Simulation summary

According to DD-PBE0 on HSE06 geometries, a Sn vacancy next to H in an interstitial position in cassiterite (tin dioxide) (charge -2, spin 1/2, about C1 symmetry, nucleus: Sn with 6 O at 2.02 to 2.07 Å, 2.07 Å from the atom with the most spin) (remark: the isotropic part lacks core polarization) has a ¹¹⁹Sn isotropic hyperfine parameter of 231 MHz and an anisotropic ¹¹⁹Sn hyperfine coupling constant b (A∥ = a + 2b) of 5.42 MHz.